TiNbMo₂ (space group No. 225), (1 1 0) surface plane, 8.9 Å slab / DFT (r2SCAN) / density of electronic states g(E) within roughly 0.2 eV on either side of the Fermi level 1.015 states/eV per atom
Co₂NiAl (space group No. 119), (1 0 0) surface plane, 7.3 Å slab / DFT-LDA / density of electronic states g(E) within roughly 0.2 eV on either side of the Fermi level 1.173 states/eV per atom / spin polarisation near the Fermi level -58.07 % / maximum atom-resolved spin moment 1.676 μB
B1 TaC, (0 0 1) surface plane, 11.1 Å slab / r²SCAN+rVV10 / density of electronic states g(E) within roughly 0.2 eV on either side of the Fermi level 0.311 states/eV per atom
Y3Sn7 (space group Cmmm) / MVS / density of electronic states g(E) within roughly 0.2 eV on either side of the Fermi level 0.349 states/eV per atom
PdAu₆In₂ (space group No. 12), (0 1 0) surface plane, 8.2 Å slab / hybrid DFT (HSE06) (remark: doubtful) / density of electronic states g(E) within roughly 0.2 eV on either side of the Fermi level 0.237 states/eV per atom
VMoRu (space group No. 129), (1 0 1) surface plane, 11.5 Å slab / rev-vdW-DF2 / density of electronic states g(E) within roughly 0.2 eV on either side of the Fermi level 0.872 states/eV per atom
Zr₂NbPd (space group No. 123), (1 1 0) surface plane, 9.5 Å slab / optB88-vdW / density of electronic states g(E) within roughly 0.2 eV on either side of the Fermi level 1.290 states/eV per atom
Sr₄ZnIn₃ (space group No. 123), (1 1 0) surface plane, 8.3 Å slab / SOGGA (remark: doubtful) / density of electronic states g(E) within roughly 0.2 eV on either side of the Fermi level 0.863 states/eV per atom
Nb₂W₃Mo₄ (space group No. 164) / DFT (r2SCAN) / density of electronic states g(E) within roughly 0.2 eV on either side of the Fermi level 0.437 states/eV per atom
BaSrPtZn (space group No. 160), (112̄0) surface plane, 8.9 Å slab / DFT-LDA / density of electronic states g(E) within roughly 0.2 eV on either side of the Fermi level 0.535 states/eV per atom
Ru₄RhNi (space group No. 156), (112̄0) surface plane, 5.3 Å slab / r²SCAN+rVV10 (remark: doubtful: the cells may be in different spin or electronic states, so their differences needn't come from the stated change) / density of electronic states g(E) within roughly 0.2 eV on either side of the Fermi level 1.188 states/eV per atom
ScGeTe, film with its surfaces parallel to the (100) planes, thickness: approx. 10 Å, indexing: ordered cell / DFT (r2SCAN) (remark: doubtful) / density of electronic states g(E) within roughly 0.2 eV on either side of the Fermi level 0.477 states/eV per atom
Au5In2 (space group C2/c), (001) surface, 15.0 Å film / DFT (PBEsol) / density of electronic states g(E) within roughly 0.2 eV on either side of the Fermi level 0.338 states/eV per atom
Co₃Pt₃Ni (space group No. 160) / GAM / density of electronic states g(E) within roughly 0.2 eV on either side of the Fermi level 1.071 states/eV per atom / spin polarisation near the Fermi level -66.77 % / maximum atom-resolved spin moment 2.050 μB
Ru₂Ir₃Zn (space group No. 123) / TASK / density of electronic states g(E) within roughly 0.2 eV on either side of the Fermi level 0.660 states/eV per atom
Ti₂Nb₂CN₃ (space group No. 99), (1 1 0) surface plane, 6.5 Å slab / hybrid DFT (HSE06) / density of electronic states g(E) within roughly 0.2 eV on either side of the Fermi level 0.277 states/eV per atom
Fe₃Co₂Pt (space group No. 164) / hybrid DFT (HSE06) / density of electronic states g(E) within roughly 0.2 eV on either side of the Fermi level 0.318 states/eV per atom / spin polarisation near the Fermi level -34.34 % / maximum atom-resolved spin moment 3.470 μB
alpha-UB₂C, (0 0 1) surface plane, 12.2 Å slab / r²SCAN+D4 / density of electronic states g(E) within roughly 0.2 eV on either side of the Fermi level 0.996 states/eV per atom
HfNb2VC4 (space group I4/mmm), (100) surface, 6.6 Å film / DFT (r2SCAN) / density of electronic states g(E) within roughly 0.2 eV on either side of the Fermi level 0.383 states/eV per atom
HfZrTi₂N₄ (space group No. 99), (1 1 0) surface plane, 11.0 Å slab / r²SCAN+rVV10 / density of electronic states g(E) within roughly 0.2 eV on either side of the Fermi level 0.365 states/eV per atom
WPd₂ (space group No. 71), (1 0 0) surface plane, 6.9 Å slab / hybrid DFT (HSE06) / density of electronic states g(E) within roughly 0.2 eV on either side of the Fermi level 0.524 states/eV per atom
MgRh₃In₂ (space group No. 164), (101̄0) surface plane, 7.7 Å slab / r²SCAN+SOC / density of electronic states g(E) within roughly 0.2 eV on either side of the Fermi level 0.424 states/eV per atom
IrNiSi (space group No. 216), (1 1 0) surface plane, 11.5 Å slab / v2-sregTM / density of electronic states g(E) within roughly 0.2 eV on either side of the Fermi level 0.573 states/eV per atom
V₂MoMn (space group No. 216), (1 1 0) surface plane, 4.2 Å slab / hybrid DFT (HSE06) / density of electronic states g(E) within roughly 0.2 eV on either side of the Fermi level 0.596 states/eV per atom
W₃B₂ (space group No. 127), (1 0 1) surface plane, 9.7 Å slab / DFT (r2SCAN) / density of electronic states g(E) within roughly 0.2 eV on either side of the Fermi level 0.526 states/eV per atom
CrMn₂Ni (space group No. 123), (1 1 0) surface plane, 6.1 Å slab / DFT (PBEsol) (remark: doubtful) / density of electronic states g(E) within roughly 0.2 eV on either side of the Fermi level 0.677 states/eV per atom / spin polarisation near the Fermi level -20.28 % / maximum atom-resolved spin moment 3.057 μB
CoPdGe₂Si₂ (space group No. 160), (112̄0) surface plane, 5.9 Å slab / HSEsol / density of electronic states g(E) within roughly 0.2 eV on either side of the Fermi level 0.339 states/eV per atom
MgAg₂Cu, film with its surfaces parallel to the (100) planes, ~10 Å thick ({110} of the parent tetragonal lattice) / vdW-DF / density of electronic states g(E) within roughly 0.2 eV on either side of the Fermi level 0.337 states/eV per atom
Mn6Co5Ni (space group Immm), (001) surface, 12.0 Å film / DFT (r2SCAN) / density of electronic states g(E) within roughly 0.2 eV on either side of the Fermi level 0.705 states/eV per atom / spin polarisation near the Fermi level 53.98 % / maximum atom-resolved spin moment 3.729 μB
Ti₅Ni₇ (space group No. 164), (101̄0) surface plane, 4.1 Å slab / HISS / density of electronic states g(E) within roughly 0.2 eV on either side of the Fermi level 0.543 states/eV per atom
CaInN, film with its surfaces parallel to the (100) planes, thickness: approx. 11 Å, indexing: ordered cell, substitution: Tl for outermost In / hybrid DFT (HSE06) / density of electronic states g(E) within roughly 0.2 eV on either side of the Fermi level 0.128 states/eV per atom
Ba₂TiMnSe₆ (space group No. 164), (101̄0) surface plane, 18.0 Å slab / DFT (r2SCAN) (remark: not the ground state) / density of electronic states g(E) within roughly 0.2 eV on either side of the Fermi level 0.260 states/eV per atom / spin polarisation near the Fermi level 1.20 % / maximum atom-resolved spin moment 3.095 μB